DFT results

According to PBEsol, cubic F3HNa4 (Pm-3m) has a ρ of 2.463 g/cc, a ⟨dNN⟩ of 2.329 Å, a length of lattice vector a of 4.658 Å, an average distance between F and its 6 nearest neighbours of 2.329 Å and an average distance between H and its 6 nearest neighbours of 2.329 Å.